DFT results

Compound	Space group	Case	Functional	Remark	Result
silicon (Si)	Fd-3m, No. 227	Se substituting for Si at the Lomer dislocation, Burgers vector 1/2⟨110⟩, line along ⟨110⟩, glide plane (001), core structure: 5/7 ring, one defect per 15.4 Å of line	DFT-r2SCAN	this method missed its lab check; may be much too strong, as the cell's other dislocations add to the shear; the crystal between the cell's cores is strongly sheared	binding energy to the dislocation (positive if they attract, Fermi level 0.21 eV above the valence band) 0.85 eV; binding energy to the dislocation (positive if they attract, Fermi level 0.54 eV above the valence band) 1.07 eV
SiC	F-43m	P on C's site at the perfect screw dislocation, Burgers vector 1/2⟨110⟩, line along ⟨110⟩, core structure: glide set, reconstructed with a double period, one defect per 12.3 Å of line	HSE06 on r²SCAN geometries	the same calculation in r2SCAN missed its lab check in Si	binding energy to the dislocation (positive if they attract, Fermi level 0.49 eV above the valence band) 1.40 eV; binding energy to the dislocation (positive if they attract, Fermi level 2.23 eV above the valence band) 1.40 eV